crystal & space group & functional & magnetic moment [μB per atom] \\
\hline
SbSi₂Te₄ & C2/m & r²SCAN+rVV10 & 0.00 \\